Simulation summary

* additional H atom in a-Ta75Si25, 1 cell, minimum-energy site, neighbor distances d(Ta) = 1.99, 2.02, 2.07, 2.11 Å, excl. ZPE: RPBE on rescaled r²SCAN geometries (remark: the same calculation in r2SCAN missed its lab check on diffusion barriers; a learned potential made the glass) solution energy at the most stable site (per atom, from H2 gas) -0.30 eV
* additional C atom in a-Ti42C17N41, in one cell, at the most stable site, with nearby atoms C 1.32, Ti 2.12, Ti 2.13, Ti 2.14, Ti 2.29 Å away, without zero-point energy: DFT (r2SCAN) (remark: not checked against measurements; a most stable site has a host atom moved to another place, and a lower one may have been missed; a learned potential made the glass) solution energy at the most stable site (per atom, from diamond) 0.37 eV
* an extra N atom in amorphous Ru50Ta50, in one cell, at the most stable site, with nearby atoms Ta 2.06, Ta 2.07, Ta 2.10, Ta 2.16, Ta 2.19 Å away, without zero-point energy: DFT (r2SCAN) (remark: not checked against measurements; a most stable site has a host atom moved to another place, and a lower one may have been missed; a learned potential made the glass) solution energy at the most stable site (per atom, from N2 gas) -2.11 eV
* an extra F atom in amorphous Ru72B28, mean over cells, without zero-point energy: PBEsol on rescaled r²SCAN geometries (remark: not checked against measurements; a most stable site has a host atom moved to another place, and a lower one may have been missed; a site's energy may be too low, if the glass itself settled; a learned potential made the glass) solution energy at the most stable site (per atom, from F2 gas) -0.38 eV
* additional O atom in a-Ru50Zr50, 1 cell, minimum-energy site, neighbor distances d(Zr) = 2.09, 2.14, 2.16, 2.17 Å, excl. ZPE: DFT (r2SCAN) (remark: not checked against measurements; a most stable site has a host atom moved to another place, and a lower one may have been missed; a learned potential made the glass) solution energy at the most stable site (per atom, from triplet O2 gas) -5.35 eV
* additional S atom in a-Ta4N5, averaged over supercells, no ZPE correction: RPBE on rescaled r²SCAN geometries (remark: not checked against measurements; a most stable site has a host atom moved to another place, and a lower one may have been missed; a site's energy may be too low, if the glass itself settled; a learned potential made the glass) solution energy at the most stable site (per atom, from triplet S2 gas) -1.38 eV
* additional B atom in a-TiSi, in one cell, at the most stable site, with nearby atoms Si 2.11, Si 2.15, Si 2.19, Ti 2.30, Ti 2.32, Si 2.37, Ti 2.39, Ti 2.47, Ti 2.77 Å away, without zero-point energy: DFT (r2SCAN) (remark: not checked against measurements; a learned potential made the glass) solution energy at the most stable site (per atom, from α-rhombohedral B) -0.80 eV
* an extra N atom in amorphous Ti35Al15N50, in one cell, at the most stable site, with nearby atoms Al 1.98, Al 2.01, Ti 2.13, Ti 2.38, Ti 2.46, Ti 2.69, Ti 2.70 Å away, without zero-point energy: RPBE on rescaled r²SCAN geometries (remark: not checked against measurements; a learned potential made the glass) solution energy at the most stable site (per atom, from N2 gas) -1.40 eV
* additional N atom in a-TiN, averaged over supercells, no ZPE correction: DFT (r2SCAN) (remark: not checked against measurements; a most stable site has a host atom moved to another place, and a lower one may have been missed; a learned potential made the glass) solution energy at the most stable site (per atom, from N2 gas) -2.39 eV
* additional S atom in a-W2N, in one cell, at the most stable site, with nearby atoms W 2.35, W 2.37, W 2.47, W 2.49, W 2.53, N 2.62, N 2.66 Å away, without zero-point energy: DFT (r2SCAN) (remark: not checked against measurements; a site's energy may be too low, if the glass itself settled; a cell of the glass isn't fully settled; a most stable site has a host atom moved to another place, and a lower one may have been missed; a learned potential made the glass) solution energy at the most stable site (per atom, from triplet S2 gas) -1.63 eV
* additional Cl atom in a-W36Si14N50, averaged over supercells, no ZPE correction: DFT (r2SCAN) (remark: not checked against measurements; a cell of the glass isn't fully settled; a site's energy may be too low, if the glass itself settled; a most stable site has a host atom moved to another place, and a lower one may have been missed; a learned potential made the glass) solution energy at the most stable site (per atom, from Cl2 gas) -1.34 eV
* an extra O atom in amorphous TiN, in one cell, at the most stable site, with nearby atoms Ti 1.94, Ti 1.94, Ti 2.01 Å away, without zero-point energy: DFT (r2SCAN) (remark: not checked against measurements; the glass itself settled at a site, which makes this unsure; a most stable site has a host atom moved to another place, and a lower one may have been missed; a learned potential made the glass) solution energy at the most stable site (per atom, from triplet O2 gas) -5.37 eV
* an extra F atom in amorphous Ru37Ta37N26, mean over cells, without zero-point energy: RPBE on rescaled r²SCAN geometries (remark: not checked against measurements; a most stable site has a host atom moved to another place, and a lower one may have been missed; a learned potential made the glass) solution energy at the most stable site (per atom, from F2 gas) -2.72 eV
* additional C atom in a-Ta36Si14N50, single supercell, most stable site, Ta neighbour distances 2.03, 2.21, 2.25, 2.39, 2.58 Å, ZPE-uncorrected: RPBE on rescaled r²SCAN geometries (remark: not checked against measurements; a most stable site has a host atom moved to another place, and a lower one may have been missed; a learned potential made the glass) solution energy at the most stable site (per atom, from diamond) -0.34 eV
* additional H atom in a-Ta4N, 1 cell, minimum-energy site, neighbor distances d(Ta) = 1.96, 2.00, 2.05, 2.06 Å, excl. ZPE: PBEsol on rescaled r²SCAN geometries (remark: not checked against measurements; a learned potential made the glass) solution energy at the most stable site (per atom, from H2 gas) -0.71 eV
* an extra H atom in amorphous Ru37Ta37N26, in one cell, at the most stable site, with nearby atoms Ru 1.74, Ru 1.75, Ta 2.17 Å away, without zero-point energy: PBEsol on rescaled r²SCAN geometries (remark: not checked against measurements; a learned potential made the glass) solution energy at the most stable site (per atom, from H2 gas) -0.33 eV
* additional S atom in a-WSi2, in one cell, at the most stable site, with nearby atoms W 2.34, W 2.40, W 2.40, Si 2.41 Å away, without zero-point energy: DFT (r2SCAN) (remark: not checked against measurements; a most stable site has a host atom moved to another place, and a lower one may have been missed; a learned potential made the glass) solution energy at the most stable site (per atom, from triplet S2 gas) -0.87 eV
* additional Br atom in a-Ru50Ta50, averaged over supercells, no ZPE correction: PBEsol on rescaled r²SCAN geometries (remark: not checked against measurements; a site's energy may be too low, if the glass itself settled; a most stable site has a host atom moved to another place, and a lower one may have been missed; a learned potential made the glass) solution energy at the most stable site (per atom, from Br2 gas) 1.32 eV
* additional C atom in a-Ir45Ta55, one supercell, lowest-energy site, neighbors Ta 2.16, Ta 2.17, Ta 2.17, Ta 2.18, Ta 2.21, Ta 2.22 Å, no zero-point energy: PBEsol on rescaled r²SCAN geometries (remark: not checked against measurements; a learned potential made the glass) solution energy at the most stable site (per atom, from diamond) -1.82 eV
* additional B atom in a-Ti60Ni40, in one cell, at the most stable site, with nearby atoms Ni 2.17, Ti 2.33, Ti 2.34, Ti 2.38, Ti 2.43, Ti 2.43, Ti 2.43, Ti 2.47, Ti 2.97 Å away, without zero-point energy: DFT (r2SCAN) (remark: not checked against measurements; a site's energy may be too low, if the glass itself settled; a most stable site has a host atom moved to another place, and a lower one may have been missed; a learned potential made the glass) solution energy at the most stable site (per atom, from α-rhombohedral B) -1.24 eV
* additional N atom in a-Ru70Ta30, in one cell, at the most stable site, with nearby atoms Ta 2.00, Ta 2.03, Ta 2.05, Ru 2.21, Ru 2.29 Å away, without zero-point energy: RPBE on rescaled r²SCAN geometries (remark: not checked against measurements; the glass itself settled at a site, which makes this unsure; a most stable site has a host atom moved to another place, and a lower one may have been missed; a learned potential made the glass) solution energy at the most stable site (per atom, from N2 gas) -0.26 eV
* additional Cl atom in a-Ti42Si8N50, averaged over supercells, no ZPE correction: PBEsol on rescaled r²SCAN geometries (remark: not checked against measurements; a most stable site has a host atom moved to another place, and a lower one may have been missed; the glass itself settled at a site, which makes this unsure; a site's energy may be too low, if the glass itself settled; a learned potential made the glass) solution energy at the most stable site (per atom, from Cl2 gas) -2.14 eV
* additional C atom in a-W2C, averaged over supercells, no ZPE correction: RPBE on rescaled r²SCAN geometries (remark: not checked against measurements; a learned potential made the glass) solution energy at the most stable site (per atom, from diamond) -0.15 eV